Calculated properties

At the r2SCAN with spin–orbit coupling level, Ti2ZnSe4 [Fd-3m, No. 227] shows a spin magnetisation of 0.15 T.

At the r2SCAN with spin–orbit coupling level, Ni2Co3Fe3 [Immm, No. 71] shows a spin magnetisation of 2.03 T.

According to r2SCAN with spin–orbit coupling, Co21Cr2B6 [Fm-3m, No. 225] has a spin magnetisation of 0.99 T.

According to r2SCAN with spin–orbit coupling, Ti2MnRu [Fm-3m] has a spin magnetisation of 0.15 T.

At the r2SCAN with spin–orbit coupling level, MnRhZnGa [F-43m] shows a spin magnetisation of 0.80 T.

At the r2SCAN with spin–orbit coupling level, Zn2CoTi3 [P4/mmm, No. 123] shows a spin magnetisation of 0.19 T.

According to r2SCAN with spin–orbit coupling, K2CuC2O6 [Fdd2, No. 43] has a spin magnetisation of 0.08 T.

At the r2SCAN with spin–orbit coupling level, Mn5S8 [F-43m] shows a spin magnetisation of 0.43 T.

According to r2SCAN with spin–orbit coupling, V2GdCs3O8 [P-3m1, No. 164] has a spin magnetisation of 0.30 T.

According to r2SCAN with spin–orbit coupling, Zn2PtMn [Fm-3m, No. 225] has a spin magnetisation of 0.80 T.

At the r2SCAN with spin–orbit coupling level, RuCoNbSc [F-43m, No. 216] shows a spin magnetisation of 0.20 T.

According to r2SCAN with spin–orbit coupling, tau-boride Co21V2B6 has a spin magnetisation of 1.05 T.